{"formula": "reaction RuH(CO)2(g) + e⁻ → RuH(CO)⁻(g) + CO⁺(g) + e⁻", "xc": "PBE0-D3(BJ)//ωB97X-D3(BJ)", "remark": "not checked against measurements; a ground state's spin is unsure", "thermochemical onset at 0 K [eV]": 14.89}
{"formula": "reaction W(CO)3(g) + e⁻ → W(CO)2⁺(g) + CO(g) + 2e⁻", "xc": "CCSD(T)//ωB97X-D3(BJ)", "remark": "not checked against measurements; a large triples correction; a ground state's spin is unsure", "thermochemical onset at 0 K [eV]": 10.11}
{"formula": "gas-phase ion-pair formation e⁻ + GaMe2Ph → GaMePh⁺ + CH3⁻ + e⁻", "xc": "B2GP-PLYP-D3(BJ)//ωB97X-D3(BJ)", "remark": "not checked against measurements", "thermochemical onset at 0 K [eV]": 9.04}
{"formula": "the gas-phase dissociative electron attachment e⁻ + GeF(OH)3 → GeF(OH)2⁻ + OH", "xc": "ωB97M-V//ωB97X-D3(BJ)", "remark": "not checked against measurements", "thermochemical onset at 0 K [eV]": 1.45}
{"formula": "gas-phase DEA channel Mo(C2H4)(CO)2 + e⁻ → Mo(CO)2⁻ + C2H4", "xc": "B2GP-PLYP-D3(BJ)//ωB97X-D3(BJ)", "remark": "not checked against measurements", "thermochemical onset at 0 K [eV]": 0.75}
{"formula": "Cl⁻ formation from gaseous AlCl(NH2) by electron-induced ion-pair dissociation, leaving Al(NH2)⁺", "xc": "r²SCAN-D4//ωB97X-D3(BJ)", "remark": "not checked against measurements", "thermochemical onset at 0 K [eV]": 8.26}
{"formula": "gas-phase dissociative ionization e⁻ + Hf(OiPr) → Hf⁺ + OiPr + 2 e⁻", "xc": "ωB97M-V//ωB97X-D3(BJ)", "remark": "not checked against measurements; spin-contaminated; an atom's spin-orbit lowering may be too small", "thermochemical onset at 0 K [eV]": 11.71}
{"formula": "the gas-phase dissociative ionization e⁻ + ReO2Me → Re(O)Me⁺ + O + 2 e⁻", "xc": "CCSD(T)//ωB97X-D3(BJ)", "remark": "not checked against measurements; a large triples correction; a ground state's spin is unsure", "thermochemical onset at 0 K [eV]": 15.25}
{"formula": "the gas-phase dissociative electron attachment e⁻ + NClBr → NCl⁻ + Br", "xc": "PBE0-D3(BJ)//ωB97X-D3(BJ)", "remark": "not checked against measurements", "thermochemical onset at 0 K [eV]": 0.91}
{"formula": "the gas-phase dissociative electron attachment e⁻ + CuCp(CO) → CuCp⁻ + CO", "xc": "B2GP-PLYP-D3(BJ)//ωB97X-D3(BJ)", "remark": "not checked against measurements; a structure keeps a stray imaginary mode", "thermochemical onset at 0 K [eV]": 1.40}
{"formula": "Zn atom loss on electron ionization of gas-phase Zn(OSiH3) (giving rearranged SiH3O⁺ + 2e⁻)", "xc": "B2GP-PLYP-D3(BJ)//ωB97X-D3(BJ)", "remark": "not checked against measurements", "thermochemical onset at 0 K [eV]": 8.27}
{"formula": "Cl⁺ fragment ion production via e⁻ + SnCl2(NH3) → SnCl(NH3) + Cl⁺ + 2e⁻ in the gas phase", "xc": "CCSD(T)//ωB97X-D3(BJ)", "remark": "not checked against measurements", "thermochemical onset at 0 K [eV]": 17.05}